Simulation summary

Within LAK with a full core hole on r2SCAN geometries, an O atom (neighbours Zn at 1.95 Å (which has 4 O), Zn at 1.95 Å (4 O), Zn at 1.98 Å (4 O), Zn at 2.06 Å (5 O)) in amorphous gallium-zinc oxide (1:5 Ga:Zn) (defect-free, quenched sample 2, 1 eV broadening, energy scale calibrated to ZnO's measured peak) (remark: such values missed their lab check; a learned potential made the glass) is found to have a X-ray absorption onset E_onset at the O K edge (0.25 Mb criterion) of 531.93 eV, a centroid energy of the O K-edge absorption spectrum between 528 and 548 eV of 538.51 eV, a position of the 1st of 4 absorption peaks at the O K edge of 534.6 eV, an E_peak (O K-edge XAS, 2nd of 4 peaks) of 537.2 eV, an energy of the 3rd of 4 peaks in the O K-edge XAS spectrum of 542.0 eV and an energy position of peak 4 of 4 in the O K-edge X-ray absorption near-edge structure of 547.0 eV. The Sr(Al) defect in AlN (net spin 2 μB at charge +1 and 1 μB at charge 0) was studied in HSE06 (remark: such energies were too low in their lab check), where its vertical PL energy, conduction band electron captured by the defect at q = +1 equals 4.16 eV, its vertical photoionization energy for electron emission from charge state 0 equals 5.54 eV, its vertical emission energy for recombination of a valence band hole with the defect in charge state 0 equals 0.05 eV and its vertical excitation energy from the VBM to the defect level, initial charge state +1 equals 1.43 eV. Within RPBE-D3//r2SCAN+rVV10, SiH2(NEt2)2 adsorbed on bare rutile SnO2(110) (coverage 0.58 per nm², reacted: its Si on 1 O, rearranged, and in the adsorbate 1 Si-H bond opened and 1 N-H bond formed) (remark: not checked against measurements; electrons probably enter the slab's conduction band, so it's sensitive to the cell and method; depends on the slab's thickness; other products may be lower) is found to have a reactive adsorption energy relative to the gas-phase molecule (negative = exothermic) of -4.22 eV. gaseous PbI3 (name: lead triiodide) was studied in G0W0@ωB97X-D3(BJ)//ωB97X-D3(BJ) (remark: not checked against measurements), where its ionisation energy of occupied level 7, counted from the highest, degenerate levels grouped equals 11.6 eV, its ionisation energy of occupied level 8, counted from the highest, degenerate levels grouped equals 16.1 eV, its ionisation energy of occupied level 9, counted from the highest, degenerate levels grouped equals 16.5 eV, its ionisation energy of occupied level 10, counted from the highest, degenerate levels grouped equals 20.9 eV and its ionisation energy of occupied level 11, counted from the highest, degenerate levels grouped equals 21.7 eV. the reaction HCOOH* → CHOH* + O* on Ir(111) precovered with 2.9 PF3 per nm² (1.03 nm² cell) was studied in harmonic transition-state theory on RPBE//rev-vdW-DF2, where its log10 of the forward rate constant in s⁻¹ at 200 °C equals -1.2, its log10 of the forward rate constant in s⁻¹ at 300 °C equals 1.1, its log10 of the forward rate constant in s⁻¹ at 400 °C equals 2.7 and its 300 °C reverse rate constant per site at unit coverages, log10(k/s⁻¹) equals 4.9. Within r2SCAN+rVV10, the reaction C=C + HCl → C(Cl)-CH of one molecule with one C=C bond in hydrogenated amorphous carbon (a-C:H) with 36% H (modelled as C96H54) (at one 1.36 Å bond picked as typical, with the attacked C bonded to 3 C, and the double bond's other C to 3 C at angles of 117° and 117° to the bond, at the transition state) (remark: the glass is a bond-switching model; a higher saddle may lie on the way) is found to have an attacked-C Bader charge of 0.01 e, an atoms-in-molecules charge of the double bond's other C of -0.02 e, a QTAIM charge of the molecule's Cl atom of -0.56 e and a Bader charge q(H) of the transferred atom of 0.15 e. Within DD-RSH-CAM, the B(i) defect in BiSbTe3 [P2/m] (an ordered alloy) (remark: a charge may not be stable; a lower state may be missing; a further charge may be stable; this method missed its lab check) is found to have a most positive thermodynamically stable charge state of 3 e. Within HSE06 + one-dimensional multiphonon theory, the Pt(Si) defect in 3C-SiC (net spin 0 μB at charge +2 and 1 μB at charge +1) (remark: the same atoms are lower as another defect; the carrier changes its orbital on the way; from an extrapolated curve; other routes probably dominate; such values missed their lab check badly, and real capture can be far faster) is found to have a direct MPE electron capture cross section at 300 K (initial charge +2) of 3.2e-20 cm², a direct MPE electron capture cross section at 150 K (initial charge +2) of 2.9e-20 cm², a direct MPE electron capture cross section at 450 K (initial charge +2) of 7.2e-20 cm², an electron capture coefficient C_n at 300 K by direct multiphonon capture, initial charge state +2 of 6.7e-13 cm³/s and an E_a of the electron capture cross section around 300 K, defect initially in charge state +2 of 0.03 eV.